First-principles data

| crystal | case | method | remark | common logarithm of the reaction rate in s⁻¹ per open site under 1 Torr of reactant gas at 100 °C | common logarithm of the reaction rate in s⁻¹ per open site under 1 Torr of reactant gas at 200 °C | common logarithm of the reaction rate in s⁻¹ per open site under 1 Torr of reactant gas at 300 °C | common logarithm of the reaction rate in s⁻¹ per open site under 1 Torr of reactant gas at 400 °C | base-10 log of the elementary-step rate constant, in s⁻¹, from the adsorbed initial state at 100 °C | base-10 log of the elementary-step rate constant, in s⁻¹, from the adsorbed initial state at 200 °C |
|---|---|---|---|---|---|---|---|---|---|
| α-cristobalite SiO2(101) surface with 4.9 single silanol groups/nm² | reaction O-AlMe2* + H2O2 → O-AlMe(OOH)* + CH4 (co-reactant's ligand exchange; following O-H* + AlMe3 → O-AlMe2* + CH4; the grafted Al is bonded to one O and one OH of the surface), lateral cell size 1.63 nm² | transition-state theory on rev-vdW-DF2//r2SCAN+rVV10 | r2SCAN+rVV10 missed its lab check on barriers | 4.2 | 3.7 | 3.3 | 3.1 | 4.8 | 6.4 |